Computed values

r²SCAN-L gives NiPtAs2 in P-3m1 a volume of 16.2 Å³/atom.
r²SCAN predicts that MoSi2-type Ti₂Pd ((110) biaxial strain, ε = +0.75%) has a strain normal to the (110) plane of -0.712 %.
OFR2 gives Cs2RbNa3As2 in R-3m (remark: doubtful: the cell and its end members may not have kept one structure) an energy of mixing from Cs3Na3As2 and Rb3Na3As2 in the R-3m structure of 15.94 meV/atom.
r²SCAN gives MnZnSi in No. 139 a density of states within about 0.2 eV of the Fermi level of 0.485 states/eV per atom, a spin polarisation near the Fermi level of -46.90 % and a largest spin moment on one atom of 0.867 μB.
HSEsol+SOC gives ScPtGa in No. 187 a density of states within about 0.2 eV of the Fermi level of 0.433 states/eV per atom and a mean Fermi velocity of 5.183 10⁵ m/s.
HISS gives W₂RuAg in No. 65 a computed band gap of 0.00 eV.
PBEsol gives Pb₃SnSeTe₃ in No. 123 ((001) biaxial strain, ε = +2%) (remark: without LO-TO splitting) a highest zone-center phonon of 120 cm-1.
PBEsol predicts that RbSnGaF₆ in No. 1 has an elastic Debye temperature of 210.5 K.
HISS predicts that Ir2Ni in P-3m1 (-2% uniaxial strain along [11-20]) has a volume of 13.2 Å³/atom.
SCAN gives Ba₂CaSeO₆ in No. 225 a formation energy of -2.47 eV/atom.
r²SCAN+SOC predicts that HfCu₂Zn in No. 123 has a formation energy of 0.00 eV/atom.
BEEF-vdW predicts that RhAl₃ in No. 63 has a volume of 14.8 Å³/atom.